* Al1 Pd4 Sr2 Zn3 in #115: DFT-HSE06 N(E) within ~0.4 eV of E<sub>F</sub> 0.303 states/eV per atom
* Ru2 Ta1 Ti1 in #65: r²SCAN+D3(BJ) N(E) within ~0.4 eV of E<sub>F</sub> 0.886 states/eV per atom
* LaPdGe2 in Cmcm: DFT-r2SCAN lattice parameter a 4.410 Å, unit cell dimension b 17.44 Å, length of lattice vector c 4.402 Å, density 7.665 g/cm³, mean nearest-neighbour (NN) spacing 2.698 Å, average distance between Ge and its 3 nearest neighbours 2.526 Å
* N1 Ta1 Ti3 in #221, neutral nitrogen-site vacancy, 40-site supercell, all Δμ = 0 relative to the elemental phases: GAM (remark: doubtful: it includes the strain energy of another functional's geometry) E<sub>f</sub> 2.7 eV
* Mg1 Ni1 Sc2 in #123, silver incorporated on the magnesium sublattice, 1 of 8 replaced: r²SCAN+SOC (remark: doubtful: it includes the strain energy of another functional's geometry) energy of substitution -0.3 eV
* Ba2 Cl6 Sr1 in #71: DFT-HSE06 lattice parameter a 5.122 Å, unit cell dimension b 7.247 Å, length of lattice vector c 15.31 Å, density 3.360 g/cm³, mean nearest-neighbour (NN) spacing 3.085 Å, smallest interatomic separation 3.052 Å
* In5 P4 Sb1 in #119: MACE-MPA-0 (machine-learned potential) G<sub>VRH</sub> 24.18 GPa, Hill-averaged Young's modulus 64.01 GPa, C11 98.24 GPa, C12 34.38 GPa, C13 49.97 GPa, C33 79.38 GPa
* Mo3 Re1 S10 Ta1, nanosheet: DFT-PBEsol lattice parameter a 3.162 Å, unit cell dimension b 13.72 Å, out-of-plane distance between the outermost atoms 3.178 Å
* In1 Sb2 Zr1 in #38, neutral indium antisite on the zirconium site, 24-site supercell, all Δμ = 0 relative to the elemental phases: DFT-r2SCAN E<sub>f</sub> 2.6 eV
* Cr2 V3 W6 in #12, (110)-oriented surface, 4.2-Å-thick slab: DFT-PBEsol vacuum work function 4.7 eV
* Ba1 Cu1 Ga2 Pd1 in #67, gold incorporated on the palladium sublattice, 1 of 6 replaced: DFT-PBEsol N(E) within ~0.4 eV of E<sub>F</sub> 0.562 states/eV per atom
* Co1 Ga1 Nb1 Rh1 in #216, (110)-oriented surface, 4.3-Å-thick slab: DFT-PBEsol vacuum work function 4.4 eV
* Ni2In2Bi in P3m1, Pb substituting for Bi, 1 in 6: AM05 (remark: doubtful: it includes the strain energy of another functional's geometry) energy of substitution 0.0 eV
* In2 Te5 in #12: HSE06+D3 calculated band gap 1.2 eV
* Cd1 Se1 Sn1 Te1 in #160, nanosheet, 1-layer-thick film: vdW-DF-C09 (remark: doubtful: it includes the strain energy of another functional's geometry) E<sub>f</sub> -0.1 eV per atom
* Cd4 Hg1 Se1 Te4 in #1, zinc incorporated on the cadmium sublattice (site 4 of 4), 1 of 12 replaced: DFT-r2SCAN energy of substitution 0.0 eV
* 3R-AgInO<sub>2</sub>: DFT-r2SCAN C44 9.65 GPa, ν<sub>VRH</sub> 0.385
* Ga1 Ni2 Pt1 in #119, (100)-oriented surface, 3.7-Å-thick slab: DFT-PBEsol vacuum work function 5.0 eV
* 2H-NbSe<sub>2</sub>, tungsten incorporated on the niobium sublattice, 1 of 8 replaced: MACE-MPA-0 (machine-learned potential) (remark: doubtful: it includes the strain energy of another functional's geometry) energy of substitution 0.8 eV
* Al1 B1 Mn1 in #10: DFT-PBEsol N(E) within ~0.4 eV of E<sub>F</sub> 0.517 states/eV per atom
* YSiO in R-3m, (11-20) surface, 7.5 Å film: DFT-PBEsol valence band maximum below the vacuum level 3.6 eV
* CaZnSn in Pnma, (001) surface, 11.9 Å film: DFT-HSE06 (remark: doubtful: it includes the strain energy of another functional's geometry) surface energy per unit area 0.8 J/m2
* Cs2NiH4 in I4/mmm, (100) surface, 9.1 Å film: DFT (LDA) conduction band minimum below the vacuum level 1.7 eV
* As1 Cu1 O4 in #109, (110)-oriented surface, 6.7-Å-thick slab: optB88-vdW conduction band minimum below the vacuum level 7.6 eV
* O8 Sr6 Zr1 in #225: DD-RSH-CAM calculated widest band gap in the vicinity of the Fermi level 6.699 eV, calculated electronic gap between occupied and empty levels 6.699 eV
* Ag1 Cl3 Co1, nanosheet: DFT-r2SCAN largest atomic spin magnetic moment 2.551 μB
* In3S4 in I41/amd, Pb substituting for In (6-fold site), 1 in 12: PET-OMat-S (machine-learned potential) energy of substitution 0.0 eV
* L12 TaIr<sub>3</sub> in #221, scandium incorporated on the tantalum sublattice, 1 of 8 replaced: vdW-DF N(E) within ~0.4 eV of E<sub>F</sub> 0.491 states/eV per atom
* Al1 N1, sodium incorporated on the aluminum sublattice, 1 of 24 replaced: DFT (LDA) cell spin magnetic moment 2 μB, largest atomic spin magnetic moment 0.310 μB
* Mo1 Pd7 in #139: DFT-PBEsol wavenumber of the lowest-lying optical phonon at the Brillouin zone centre (negative if imaginary) 109.7 cm-1
* Ca1 Co1 Ru1 Si2 in #119, (100)-oriented surface, 6.0-Å-thick slab: WC vacuum work function 3.9 eV
* Au1 Bi5 Ca8 in #82, neutral calcium antisite on the bismuth site (site 2 of 2), 28-site supercell, all Δμ = 0 relative to the elemental phases: DFT-r2SCAN E<sub>f</sub> 3.6 eV